Computed values

amorphous phase of In-Ga-Zn-O with 4:1:1 cation stoichiometry, 11 O atoms (those within 4 Å of the defect) at an O vacancy holding one H (charge -1; as H on metal; the missing O was bonded to 3 In; nearest metals In at 2.0 Å, In at 2.1 Å, In at 2.3 Å, In at 3.1 Å and In at 3.3 Å); r2SCAN meta-GGA (remark: not checked against measurements; a learned potential made the glass; metals trap two of the electrons, and in HSE06 such forms are almost never as stable as charge +1; includes a lasting rearrangement of the glass; without the cell's charged background, about 0.2 eV higher per unit of positive charge); mean initial-state O 1s binding-energy shift (relative to the same atoms without the defect) -0.16 eV
GaSb, Mn_i center; HSE06 hybrid DFT (remark: an unsure finite-size correction; a lower state may be missing; this method missed its lab check on levels); zero phonon line (hole capture at charge +1) 0.60 eV; relaxation energy (hole capture at charge +1) 0.18 eV; mean phonon energy (hole capture at charge +1) 21 meV; lower bound on the Huang Rhys factor (hole capture at charge +1) 8.5; classical barrier to nonradiative capture (hole capture at charge +1) 0.24 eV; emission peak if radiative (hole capture at charge +1) 0.42 eV
the gas-phase protolysis InCl3 + CH3C(O)OH → In(CH3C(O)O)Cl2 + HCl; PBE0-D3(BJ)//ωB97X-D3(BJ); reaction enthalpy at 298 K -2.6 kJ/mol
amorphous In-Zn oxide (In:Zn = 1:1), 9 non-hydroxyl O atoms (those within 4 Å of the defect) at interstitial H (charge +1; as a hydroxyl; nearest metals Zn at 2.5 Å, Zn at 2.5 Å, In at 2.6 Å, Zn at 2.9 Å and Zn at 2.9 Å); r2SCAN meta-GGA (remark: not checked against measurements; a learned potential made the glass; without the cell's charged background, about 0.2 eV higher per unit of positive charge); mean initial-state O 1s binding-energy shift (relative to the same atoms without the defect) 0.13 eV
amorphous HfO2 with 6.7 OH per nm², reaction O-AlMe2* + H2O → O-AlMe(OH)* + CH4 (co-reactant's ligand exchange; following O-H* + AlMe3 → O-AlMe2* + CH4; the grafted Al is bonded to one O and one OH of the surface), 1.19 nm² cell; transition-state theory on RPBE//r2SCAN+rVV10 (remark: r2SCAN+rVV10 missed its lab check on barriers; a higher saddle may lie on the way; one patch of a glass that a learned potential made; the barrier may be largely the molecule's release from another site; this method's largest rise lies between other states); log10 of the rate of crossing the barrier in s⁻¹ (from the gas at 1 Torr, per free site, 100 °C) -7.8; log10 of the rate of crossing the barrier in s⁻¹ (from the gas at 1 Torr, per free site, 200 °C) -5.8; log10 of the rate of crossing the barrier in s⁻¹ (from the gas at 1 Torr, per free site, 300 °C) -4.5; log10 of the rate of crossing the barrier in s⁻¹ (from the gas at 1 Torr, per free site, 400 °C) -3.6
otherwise H-covered cubic SiC(001)-2×1 (3C polytype), reaction H(g) + Cl* → HCl(g) (abstraction by a radical) at a surface Si atom, co-adsorbed H on an adjacent Si, slab supercell with 1.52 nm² surface area per side; r2SCAN+rVV10; zero-point correction to the activation barrier (from the adsorbed state) 0.02 eV; zero-point correction to the transition-state energy (relative to the separated reactants) 0.03 eV; zero-point correction to the adsorption energy before reaction 0.02 eV; zero-point correction to the reaction energy (from the separated reactants to the separated products) 0.13 eV
amorphous phase of In-Ga-Zn-O with 1:2:1 cation stoichiometry, O atom (bonded to 1 In and 2 Ga; 3.92 Å from the defect) at interstitial H (charge +1; as a hydroxyl; nearest metals Ga at 2.4 Å, Ga at 2.5 Å, In at 2.6 Å, Ga at 2.7 Å and In at 3.0 Å); HSE06 on r2SCAN geometries (remark: such values missed their lab check; a learned potential made the glass); quadrupole coupling C_Q of ¹⁷O 6.34 MHz
vapor-phase oxidative addition (OA) step Ru(CO)3 + HF → RuHF(CO)3; transition-state theory with Eckart tunneling on ωB97M-V//ωB97X-D3(BJ) (remark: this method missed its lab check on rates; overstated, as the saddle lies below the reactants; may be far slower at low pressure); log10 of the reaction probability per collision (100 °C, high-pressure limit) -2.2; log10 of the reaction probability per collision (200 °C, high-pressure limit) -2.6; log10 of the reaction probability per collision (300 °C, high-pressure limit) -2.9; log10 of the reaction probability per collision (400 °C, high-pressure limit) -3.0
the gas-phase insertion MoO2Cl2 + GeH2 → MoO2(GeH2Cl)Cl; transition-state theory with Eckart tunneling on ωB97M-V//ωB97X-D3(BJ) (remark: this method missed its lab check on rates; in ωB97M-V at 300 °C it's limited by collisions, so only an upper bound; overstated, as the saddle lies below the reactants; may be far slower at low pressure); log10 of the rate constant in cm³ molecule⁻¹ s⁻¹ (100 °C, high-pressure limit) -9.5; log10 of the rate constant in cm³ molecule⁻¹ s⁻¹ (200 °C, high-pressure limit) -9.5; log10 of the rate constant in cm³ molecule⁻¹ s⁻¹ (300 °C, high-pressure limit) -9.4; log10 of the rate constant in cm³ molecule⁻¹ s⁻¹ (400 °C, high-pressure limit) -9.4
ordered Hf0.5Zr0.5O2 in Pc, Sb_Hf center, N↑ − N↓ equivalent to 1 μB at q = -2 and 0 μB at q = -3, higher-lying local minimum at q = -2; HISS (remark: one charge is never the lowest (negative U); the same atoms are lower as another defect; such values missed their lab check); relaxation energy (charge -2, from the geometry of charge -3) 1.04 eV; Huang Rhys factor (charge -2, from the geometry of charge -3) 45; effective phonon energy (charge -2, along the -2/-3 configuration coordinate) 18 meV; relaxation energy (charge -3, from the geometry of charge -2) 1.35 eV; Huang Rhys factor (charge -3, from the geometry of charge -2) 52; effective phonon energy (charge -3, along the -2/-3 configuration coordinate) 22 meV
the reaction cyclo[C(CH3)CH(O)CHCHCH]* → cyclo[C(CH3)CH(O)CHCCH]* + H* on Ir(100); RPBE//rev-vdW-DF2 (remark: not checked against measurements); reaction energy (each species adsorbed separately) 0.35 eV
rutile O2Ti, Cr_Ti center, charge 0, spin 1, about C2 symmetry, nucleus: Ti with 6 O at 1.85 to 2.09 Å, 3.55 Å from the atom with the most spin, mean of 2 alike; HSE06 hybrid DFT (remark: not checked against measurements); quadrupole coupling eQVzz/h of ⁴⁷Ti -22.7 MHz; field-gradient asymmetry η 0.21